HfTi$_2$SiC$_4$ in No. 156; DFT-r2SCAN; unit-cell edge length a 3.368 Å; unit-cell edge length c 10.61 Å
BaCuAs in No. 198, La on the Ba site (La$_{\mathrm{Ba}}$), 1 in 16; DFT-r2SCAN; unit-cell edge length a 6.694 Å; average bond length at the dopant site (20 nearest neighbors) 3.763 Å; change in cell volume per atom -0.374 %
ScRhAu$_2$ in No. 139, Zr on the Sc site (Zr$_{\mathrm{Sc}}$), 1 in 9; DFT-r2SCAN; unit-cell edge length a 3.916 Å; unit-cell edge length c 8.692 Å; average bond length at the dopant site (12 nearest neighbors) 2.872 Å; change in cell volume per atom 0.138 %
PtNiAgAl$_3$ in No. 156; DFT-r2SCAN; unit-cell edge length a 2.882 Å; unit-cell edge length c 12.14 Å; crystallographic density D$_x$ 8.414 g/cm³; mean nearest-neighbour (NN) spacing 2.558 Å; shortest interatomic distance 2.444 Å
SrCa$_3$Zn$_2$ in No. 99, Au on the Zn site (Au$_{\mathrm{Zn}}$) (next to 4 Ca and 4 Sr), 1 in 8; DFT-r2SCAN; unit-cell edge length a 3.752 Å; unit-cell edge length c 13.51 Å; average bond length at the dopant site (8 nearest neighbors) 3.191 Å; change in cell volume per atom -0.422 %
SrGe$_2$O$_5$ in No. 2, Al on the Ge site (Al$_{\mathrm{Ge}}$) (site 1 of 3), 1 in 8; DFT-r2SCAN; unit-cell edge length a 5.575 Å; b lattice parameter 5.621 Å; unit-cell edge length c 6.997 Å; average bond length at the dopant site (6 nearest neighbors) 1.922 Å; change in cell volume per atom 0.712 %
BaNi4O8 in R-3m; DFT-r2SCAN; unit-cell edge length a 5.669 Å; unit-cell edge length c 19.03 Å
triclinic BiTaO$_4$, Nb on the Bi site (Nb$_{\mathrm{Bi}}$) (site 1 of 2), 1 in 4; DFT-HSE06; unit-cell edge length a 5.435 Å; b lattice parameter 7.737 Å; unit-cell edge length c 7.629 Å; average bond length at the dopant site (7 nearest neighbors) 2.299 Å; change in cell volume per atom -4.212 %
La3RhZn3Sn2 in P-62m; DFT-r2SCAN; unit-cell edge length a 7.250 Å; unit-cell edge length c 4.774 Å; crystallographic density D$_x$ 7.284 g/cm³; mean nearest-neighbour (NN) spacing 2.774 Å; average bond length from Sn to its 9 closest atoms 3.178 Å
TbNiSb$_2$ in No. 129; DFT-PBEsol; unit-cell edge length a 4.296 Å; unit-cell edge length c 9.229 Å; crystallographic density D$_x$ 8.992 g/cm³; mean nearest-neighbour (NN) spacing 2.793 Å; shortest interatomic distance 2.533 Å
TaCo$_6$Ga in No. 123; DFT-PBEsol; unit-cell edge length a 3.598 Å; unit-cell edge length c 6.993 Å; crystallographic density D$_x$ 11.08 g/cm³; mean nearest-neighbour (NN) spacing 2.487 Å; average bond length from Ga to its 12 closest atoms 2.494 Å
LiNbO3-type LiTaO$_3$, Pt on the Li site (Pt$_{\mathrm{Li}}$), 1 in 8; DFT-r2SCAN; unit-cell edge length a 5.167 Å; unit-cell edge length c 13.90 Å; average bond length at the dopant site (6 nearest neighbors) 2.351 Å; change in cell volume per atom 2.296 %